{"formula": "orthorhombic dicadmium stannate", "case": "neutral O vacancy defect (VO) (5-fold site), vs. pure elements, 28 atoms/cell", "xc": "HSE06", "remark": "doubtful: it includes the strain energy of another functional's geometry", "formation energy [eV]": 3.62}
{"formula": "La2FeZnC", "sg": "P4/mmm", "xc": "HSE06", "formation energy [eV/atom]": 0.07}
{"formula": "Ba2CoWO6", "sg": "Fm-3m", "case": "N substituting for O, 16.7% N", "xc": "PBEsol", "mean distance from the doped site to its 2 nearest neighbours [Å]": 1.852, "change in volume per atom [%]": -2.046}
{"formula": "ZnRhY(10-10) surface", "sg": "P-62m, hexagonal", "case": "18.3 Å thin film", "xc": "PBEsol", "work function [eV]": 3.14}
{"formula": "KNa3H4", "sg": "Pm-3m", "xc": "PBEsol", "computed band gap [eV]": 2.77}
{"formula": "Ta3NbMo2", "sg": "P4/mmm", "xc": "PBEsol", "remark": "without LO-TO splitting", "highest zone-center phonon [cm-1]": 225}
{"formula": "RuHf2Si2(100) surface", "sg": "P4/mbm, tetragonal", "case": "18.8 Å thin film", "xc": "TM", "remark": "doubtful: it includes the strain energy of another functional's geometry", "surface energy [J/m2]": 2.79}
{"formula": "In5PdY3", "sg": "P31m, trigonal", "case": "neutral Y vacancy defect (VY), vs. pure elements, 27 atoms/cell", "xc": "PET-OMAD-S (machine-learned potential)", "formation energy [eV]": 2.84}
{"formula": "Ta5VSn2", "sg": "P-4m2", "xc": "r2SCAN", "lattice constant a [Å]": 5.263, "lattice constant c [Å]": 5.205}
{"formula": "Bi2Ti6P", "case": "slab cut parallel to the (10-10) plane, ca. 12 Å thick, in the ordered crystal's own setting, outermost Ti sites occupied by Sc", "xc": "HSE06", "density of states within about 0.2 eV of the Fermi level [states/eV per atom]": 0.386, "spin polarisation near the Fermi level [%]": 15.17, "largest spin moment on one atom [μB]": 0.674}
{"formula": "PbZr3O8", "sg": "I-42m, tetragonal", "case": "neutral O vacancy defect (VO) (4-fold site), vs. pure elements, 24 atoms/cell", "xc": "r2SCAN", "formation energy [eV]": 1.80}
{"formula": "Ta3C2(11-20) surface", "sg": "R-3m, rhombohedral", "case": "10.9 Å thin film", "xc": "HSE06", "work function [eV]": 3.50}
{"formula": "Zn3SSe2(100) surface", "sg": "I-4m2, tetragonal", "case": "7.8 Å thin film", "xc": "PBEsol", "electron affinity [eV]": 3.74}
{"formula": "SrCaSi4", "sg": "I-4m2", "case": "(100) surface, 8.6 Å film", "xc": "MACE-MPA-0 (machine-learned potential)", "surface energy [J/m2]": 0.73}
{"formula": "CuPd2Pt", "sg": "Cmcm, orthorhombic", "xc": "PBEsol", "formation energy [eV/atom]": -0.05}
{"formula": "RuCuAl3", "sg": "I4mm", "case": "(110) surface, 4.4 Å film", "xc": "r2SCAN", "surface energy [J/m2]": 1.46}